First-principles data

We ran HSE on an interstitial O2 molecule in amorphous InGaZnO4 of low density (5.53 g/cm³) (at a site beside a void where it rests at charge 0 as a triplet O2 molecule, with O bonded to no metal, and O bonded to no metal) (remark: a learned potential made the glass; not checked against measurements, and a related check on crystals missed; one site in one model) and found that its acceptor level (-/0) below Ec is 0.51 eV.
When S in fcc Rh (at the Σ3 (112)[1-10] STGB) (interstitial, 2.83 solute atoms/nm²) is calculated with r²SCAN, the nearest-neighbor S-Rh distance (shortest) is 2.19 Å, the net atomic charge of the S solute from Bader analysis is -0.35 e and the Δδn (normal expansion, relative to clean GB) is 0.32 Å.
We ran r²SCAN + harmonic transition-state theory on interstitial C diffusion in hexagonal titanium (space group P6_3/mmc, no. 194) (along the fastest diffusion direction, in the (001) plane) (remark: this method missed its lab check on diffusivities) and found that its base-10 logarithm of the diffusivity D (m²/s) at 100 °C is -32.6, its base-10 logarithm of the diffusivity D (m²/s) at 400 °C is -20.7, its base-10 logarithm of the diffusivity D (m²/s) at 800 °C is -15.2, its apparent activation energy of the diffusion coefficient at 400 °C is 1.98 eV and its log10 D0 (D0 in m²/s, T = 400 °C) is -5.9.
When randomly placed Si atoms on Ta sites in TaSi2 (space group P6222) (3.2 per 100 lattice sites, or 10% of the Ta sites) is calculated with GGA-PBEsol (remark: many defects may have changed form on relaxing), the minimum Ta–Ta nearest-neighbor distance is 3.17 Å, the minimum interatomic distance r_min for Ta-Si pairs is 2.55 Å and the minimum Si–Si nearest-neighbor distance is 2.39 Å.
When the elementary step SiI3N(CH3)2* → SiI2N(CH3)2* + I* on Si-terminated MoSi2(10-11) (hexagonal phase) is calculated with harmonic transition-state theory on rev-vdW-DF2 (remark: this method missed its lab check on barriers; the surface itself rearranges), the log10(k1/s⁻¹), forward step, T = 200 °C is 10.9, the log10(k1/s⁻¹), forward step, T = 300 °C is 11.2, the log10(k1/s⁻¹), forward step, T = 400 °C is 11.5, the common logarithm of the rate constant of the back reaction in s⁻¹ per site, at 300 °C and unit coverages is -1.8 and the log10 of the reactive sticking coefficient at 300 °C is -0.4.
We ran RPBE on homoepitaxial Ir cluster of 2 atoms on Ir(111) (unreacted adsorbed state) (remark: the same calculation in r2SCAN+rVV10 missed its lab check) and found that its energy of the heaped or upright form less the flat-lying form is 1.80 eV.
When N-substituted o-Hf0.5Zr0.5O2 (Pca2₁, polar) with N on 3.12% of anion sites and compensating vacancies on 1.56% of O sites (zero external stress, single Hf16Zr16O61N2 SQS cell, concerted ferroelectric switching by O migration across the cation layers via Pbcm) is calculated with r²SCAN (remark: not checked against measurements), the ferroelectric switching barrier is 174.2 meV per formula unit, the ΔE between final and initial polarization states, E_final − E_initial, with dopants kept on their original sites is 17.5 meV per formula unit and the half of the polarisation reversal 2P_s along the c-axis is 68.2 μC/cm².
We ran r²SCAN+rVV10 on the etch step (*Ge)(*Si)(*SiCl)SiCl + HCl(g) → (*Si)(*SiCl)SiCl2 + *GeH (HCl breaking the Si-Ge back bond; Ge in place of one of the site's Si neighbours) on Cl-Si(100) surface (2×1, 1 Cl on each dimer atom) (simulation cell of 1.18 nm²) (remark: its k-points omit Γ, so the gap may be too wide) and found that its computed band gap of the thin slab before the reaction step, including surface states is 1.51 eV, its computed thin-slab energy gap at the reaction saddle point, taking surface states into account is 1.49 eV and its computed electronic band gap of the product-adsorbed thin slab, with surface states included is 1.59 eV.
When the reaction AlH(CH3)2F* → AlH(CH3)2* + F* on Al-terminated Al3Ti(110) is calculated with harmonic transition-state theory on optB88-vdW//rev-vdW-DF2 (remark: the same calculation in rev-vdW-DF2 missed its lab check on barriers), the log10(k1/s⁻¹), forward step, T = 200 °C is 7.0, the log10(k1/s⁻¹), forward step, T = 300 °C is 7.9, the log10(k1/s⁻¹), forward step, T = 400 °C is 8.5 and the common logarithm of the rate constant of the back reaction in s⁻¹ per site, at 300 °C and unit coverages is 12.7.
We ran transition-state theory on optB88-vdW//r²SCAN+rVV10 on benzoic acid adsorbed on methylated amorphous SiO2 with 2.8 × 10¹⁴ Si-CH3/cm² and 1.4 × 10¹⁴ OH/cm² (SiOCH model) (supercell area 1.45 nm², p_gas = 10 Pa) (remark: not checked against measurements; one patch of a glass that a learned potential made; the slab may have a lower form) and found that its common logarithm of the fraction of sites occupied by the intact molecule at equilibrium at 250 °C, disregarding reactions is -4.6.
When B substituting for Al at the 180° domain wall on (21-30) in wurtzite AlN (IDB*-type domain wall, kink period 2½ cells, stepping by propagation of existing kinks, biaxially strained -2% normal to the polar direction, charge 0, one defect for every 81 Å² of wall) is calculated with PBEsol on r²SCAN+rVV10 geometries (remark: not checked against measurements), the domain-wall binding energy of the defect (positive = bound) is 0.287 eV and the absolute difference in defect energy between the two domains is 0.000 eV.
We ran r²SCAN on substitutional B on the C site at the C-core 90° Shockley partial in the basal plane of hexagonal carborundum (space group P6_3mc, no. 186) (4H polytype, Burgers vector 1/3⟨1-100⟩, line along ⟨11-20⟩, glide plane (0001), core structure: glide set, with the double-period reconstruction, one defect per 12.3 Å of line) and found that its d_min(B–X) in bulk, X = any neighboring atom, charge state -1 is 1.91 Å and its Lowdin charge of B, bulk defect in charge state -1 is -1.15 e.
We ran LAK on r²SCAN geometries on a Ga atom (bonded to 4 O; 3.35 Å from the defect) at an O vacancy holding two H (charge 0; as two H on metals; the missing O was bonded to 1 In and 3 Ga; nearest metals Ga at 2.1 Å, Ga at 2.1 Å, In at 2.3 Å, Ga at 2.8 Å and In at 3.5 Å) in amorphous In-Ga oxide (In:Ga = 1:5) (remark: such values missed their lab check; a learned potential made the glass) and found that its NQCC C_Q for Ga-71 is 21.2 MHz.
When rutile-phase TiO2 containing 2 Ga in place of Ti and 1 vacant O site per 8 formula units (energetically preferred among sampled configurations, mechanically free, P1 structure) is calculated with DD-PBE0 on r²SCAN+rVV10 geometries (remark: not checked against measurements), the computed energy gap is 3.54 eV.
When vanadium (V, which isn't a vacancy) on In's site in bixbyite In2O3 (space group Ia-3) (in its lowest form at each charge) is calculated with HSE (remark: the supercell may bias an open shell's anisotropy; not checked against measurements), the P_min (q = 0), lowest principal value of the elastic dipole tensor Pij (P > 0 for expansion) is -7.7 eV, the P2 (q = 0), elastic dipole tensor eigenvalue with P1 ≤ P2 ≤ P3 (positive for expansion) is -7.6 eV and the maximum eigenvalue of the elastic dipole tensor Pij for q = 0 (positive = expansive) is -7.3 eV.
We ran r²SCAN on a pair made of a C atom occupying a Si lattice site and O in an interstitial position in β-trisilicon tetranitride (charge -2, C1 symmetry, atom: the defect's C, with 1 O and 2 N as neighbours) (remark: further local modes may be missing) and found that its highest single-atom vibrational wavenumber with all other atoms frozen is 1336 1/cm, its Einstein-oscillator wavenumber ν̃_E for one atom vibrating along its second-stiffest axis in an otherwise rigid lattice is 969 1/cm and its lowest principal Einstein frequency of the atom with the rest of the lattice held fixed is 631 1/cm.